DFT-r2SCAN run on Al3Sc (Pm-3m), L12 structure, under a constant hydrostatic pressure of 8 GPa, in tension along [100], other stresses relaxed, stress and strain counted from the hydrostatic state (remark: past the first instability in r2SCAN) finished: separation of the neighboring aluminum atoms pulled apart most under tensile loading to 47.5% strain = 3.489 angstrom